| compound | symmetry | theory | remark | result |
|---|---|---|---|---|
| 1T-NbTe2 | P-3m1 | r2SCAN+rVV10 | the magnetic order is undecided | net moment 0.00 μB per atom |
| BaSiO₃ (001) (P2₁2₁2₁) with a CaIn₂P₂ (0001) (P6₃/mmc) overlayer | - | r2SCAN+rVV10 with HSE06 band edges | - | valence offset (film less substrate) 3.88 eV; conduction offset (film less substrate) -1.44 eV |
| Sc₂Ge₂O₇ | P2₁/c | r2SCAN | - | volume 12.3 Å³ per atom |
| ZnSb (010) (Pbca) on top of CuGaSe₂ (101) (I4̄2d) | - | r2SCAN+rVV10 | - | work of separation 0.533 J/m²; shortest distance across 2.40 Å; interface dipole -0.574 eV |